[r2SCAN meta-GGA] V3Fe2Ga2 (R-3m, no. 166): shear modulus = 71.2 GPa, Young's modulus = 180 GPa, Poisson ratio = 0.26, density = 7.44 g/cm³, hydrostatic bulk modulus = 128 GPa, universal anisotropy index = 2.2
[r2SCAN meta-GGA] SrMgGa2Al2 (P-3m1, no. 164): shear modulus = 27.8 GPa, Young's modulus = 70.2 GPa, Poisson ratio = 0.26, density = 3.91 g/cm³, hydrostatic bulk modulus = 48.9 GPa, universal anisotropy index = 0.44
[r2SCAN meta-GGA] YGa2Sb (P4/mmm, no. 123): shear modulus = 34.4 GPa, Young's modulus = 88.0 GPa, Poisson ratio = 0.28, density = 6.62 g/cm³, hydrostatic bulk modulus = 66.2 GPa, universal anisotropy index = 0.25
[r2SCAN meta-GGA] CaZn2Sn2 (C2/m): shear modulus = 30.1 GPa, Young's modulus = 76.4 GPa, Poisson ratio = 0.27, density = 5.78 g/cm³, hydrostatic bulk modulus = 54.9 GPa, universal anisotropy index = 0.68
[r2SCAN meta-GGA] SrCa2Ga3 (Cmmm, no. 65): shear modulus = 24.8 GPa, Young's modulus = 61.2 GPa, Poisson ratio = 0.24, density = 4.02 g/cm³, hydrostatic bulk modulus = 38.5 GPa, universal anisotropy index = 1.9
[r2SCAN meta-GGA] Zr4AlSi (P4/mcc, no. 124): shear modulus = 72.9 GPa, Young's modulus = 181 GPa, Poisson ratio = 0.24, density = 5.76 g/cm³, hydrostatic bulk modulus = 116 GPa, universal anisotropy index = 0.35
[r2SCAN meta-GGA] Tb4PtGa12 (Im-3m, no. 229): shear modulus = 62.8 GPa, Young's modulus = 153 GPa, Poisson ratio = 0.22, density = 8.80 g/cm³, hydrostatic bulk modulus = 90.0 GPa, universal anisotropy index = 0.00
[r2SCAN meta-GGA] Cu2TiF8 (C2/m, no. 12): shear modulus = 25.0 GPa, Young's modulus = 66.4 GPa, Poisson ratio = 0.33, density = 4.17 g/cm³, hydrostatic bulk modulus = 58.8 GPa, universal anisotropy index = 2.5
[r2SCAN meta-GGA] Sc3NiIr2 (P-3m1, no. 164): shear modulus = 56.6 GPa, Young's modulus = 151 GPa, Poisson ratio = 0.34, density = 9.79 g/cm³, hydrostatic bulk modulus = 154 GPa, universal anisotropy index = 0.63
[r²SCAN+U] HfVO4 (I4_1md, no. 109): shear modulus = 102 GPa, Young's modulus = 256 GPa, Poisson ratio = 0.26, density = 7.22 g/cm³, hydrostatic bulk modulus = 175 GPa, universal anisotropy index = 1.4
[r2SCAN meta-GGA] Sc4ZnC2Bi (P-6m2, no. 187): shear modulus = 49.6 GPa, Young's modulus = 126 GPa, Poisson ratio = 0.27, density = 5.54 g/cm³, hydrostatic bulk modulus = 87.9 GPa, universal anisotropy index = 0.27
[r2SCAN meta-GGA] La3Rh2Ag2Si4 (Immm, no. 71): shear modulus = 53.0 GPa, Young's modulus = 136 GPa, Poisson ratio = 0.29, density = 6.96 g/cm³, hydrostatic bulk modulus = 106 GPa, universal anisotropy index = 0.25
[r²SCAN+U] CoSn(PO4)2 (P2_1/m, no. 11): shear modulus = 44.6 GPa, Young's modulus = 103 GPa, Poisson ratio = 0.16, density = 4.28 g/cm³, hydrostatic bulk modulus = 50.0 GPa, universal anisotropy index = 0.36
[r2SCAN meta-GGA] Ca2AgGa2 (C2/m, no. 12): shear modulus = 23.8 GPa, Young's modulus = 61.5 GPa, Poisson ratio = 0.29, density = 4.59 g/cm³, hydrostatic bulk modulus = 49.0 GPa, universal anisotropy index = 0.27
[r2SCAN meta-GGA] Ti5VZn4 (P4/mmm): shear modulus = 56.8 GPa, Young's modulus = 148 GPa, Poisson ratio = 0.30, density = 5.95 g/cm³, hydrostatic bulk modulus = 124 GPa, universal anisotropy index = 2.8
[r2SCAN meta-GGA] Ti3PdAl4 (P4/mmm, no. 123): shear modulus = 71.5 GPa, Young's modulus = 181 GPa, Poisson ratio = 0.27, density = 4.75 g/cm³, hydrostatic bulk modulus = 130 GPa, universal anisotropy index = 1.3